Within r2SCAN, Be5Hf (P6/mmm) is found to have a heat of formation of -0.25 eV/atom.
VTaNbC3 (P-3m1) was studied in PBEsol, where its heat of formation equals -0.58 eV/atom.
BaMgO2 (P3121) was studied in PBEsol, where its heat of formation equals -2.63 eV/atom.
Au2ZnGa2 (P-3m1) was studied in r²SCAN+D3(BJ)-ATM+SOC, where its heat of formation equals -0.18 eV/atom.
MgAuCu2 (I-4m2) was studied in HSE06 (remark: doubtful: it includes the strain energy of another functional's geometry), where its heat of formation equals -0.24 eV/atom.
Within PBEsol, La2PtZn (Amm2) is found to have a heat of formation of -0.67 eV/atom.
Within rVV10, ThNI (P4/nmm) is found to have a heat of formation of -2.02 eV/atom.
Within HSE06, Ba2HfOS3 (Immm) is found to have a heat of formation of -2.47 eV/atom.
AgCuCdSiTe4 (I-4) was studied in OFR2, where its heat of formation equals -0.18 eV/atom.
TaVCu6Zn4 (I4/mmm) was studied in r2SCAN, where its heat of formation equals -0.04 eV/atom.
Within optB86b-vdW, NiV2O6 (C2/m) (remark: doubtful: it includes the strain energy of another functional's geometry) is found to have a heat of formation of -2.11 eV/atom.
MoRh2Al (I4/mmm) was studied in HSE06 (remark: doubtful: it includes the strain energy of another functional's geometry), where its heat of formation equals -0.57 eV/atom.
Ti3In (Pm-3m) was studied in RPA@r²SCAN, where its heat of formation equals -0.15 eV/atom.
Zr2PdNiZn2In2 (P-4m2) was studied in LDA, where its heat of formation equals -0.44 eV/atom.
Sc2AuAg (P4/mmm) was studied in PBEsol, where its heat of formation equals -0.57 eV/atom.
Ba2SrInO (P4/mmm) was studied in MS2 (remark: doubtful: it includes the strain energy of another functional's geometry), where its heat of formation equals -1.32 eV/atom.
Within mBEEF, Ag8B3C (Pm-3m) is found to have a heat of formation of 0.99 eV/atom.
Hf3SnS8 (P2) was studied in PBEsol, where its heat of formation equals -1.19 eV/atom.
Within HSE06, Ba2CuAgCd2S5 (Cm) is found to have a heat of formation of -1.19 eV/atom.
Within HSE06, Sr2CuO4 (I4/mmm) is found to have a heat of formation of -1.66 eV/atom.
Within r2SCAN, AuInAg2 (P4/mmm) is found to have a heat of formation of -0.03 eV/atom.
Within optB88-vdW, ReRh2 (Cmcm) is found to have a heat of formation of -0.18 eV/atom.
Cd5S2SeTe2 (R3m) was studied in LDA, where its heat of formation equals -0.48 eV/atom.
Within LDA, AgInZrTe3 (P21/m) (remark: doubtful: it includes the strain energy of another functional's geometry) is found to have a heat of formation of -0.46 eV/atom.